At the HSE06 level, neutral V_{Sb} in LiAcSbH (P3m1, trigonal) (32-atom host supercell) shows a calculated widest band gap in the vicinity of the Fermi level of 0.949 eV and a calculated energy gap between occupied and unoccupied states of 0.000 eV.
At the optPBE-vdW level, the (110) surface of CeN (Fm-3m) (3.5 Å film) shows a work function φ of 2.64 eV.
According to HSE06, the (100) surface plane of Pd2PtGe2 (Cmc2_1, orthorhombic) (t_film = 7.6 Å) has a work function φ of 4.78 eV.
According to MACE-MPA-0 (machine-learned potential), the (110) surface plane of Nb3W4Mo (P4mm, tetragonal) (t_film = 9.0 Å) has a surface energy σ of 2.69 J m-2.
At the PBEsol level, ScSnO2 (R-3m, rhombohedral) shows a bulk elastic modulus of 126 GPa.
According to LDA, W_{Re} (7-fold site) in rhenium triiodide (P2_1/m, monoclinic) (1 out of 6) has a calculated widest band gap in the vicinity of the Fermi level of 0.662 eV and a calculated energy gap between occupied and unoccupied states of 0.022 eV.
According to r2SCAN, Pb_{Cu} in 2H-copper aluminum oxide (1 out of 8) has a cell parameter a of 2.850 Å, a c of 11.62 Å, a mean distance between the dopant and its 2 nearest neighbours of 2.217 Å and a ΔV/V (per-atom volumes) of 3.277 %.
According to LDA, Ir_{Cu} in copper(I) dicyanamide (Cmcm, orthorhombic) (1 out of 6) (remark: doubtful: it includes the strain energy of another functional's geometry) has an energy of substitution of 3.04 eV.
At the PBEsol level, K2LaBiSe4 (P2/m) shows a volume of 30.6 Å^3/atom.
According to HSE06, Pt substituting for Ge in GeS2 (I-42d) (1 in 10) (remark: doubtful) has a calculated widest band gap in the vicinity of the Fermi level of 1.082 eV. As measured, undoped GeS2 (phase not stated) has a band gap of 3.4 eV.
According to PBEsol, W substituting for Sb in Ca2BiSbO6 (R-3) (1 in 4) has an energy of substitution of -1.68 eV.
According to PBEsol, Ta_{Zr} in ScZrP2 (R-3m, rhombohedral) (1 out of 7) has a mean density of states in a window of roughly ±0.4 eV centred on E_F of 0.371 states/eV per atom.